DFT results

## CuHg2InSe4 (space group Cm)
DFT (r2SCAN) results
heat of formation: -0.39 eV atom⁻¹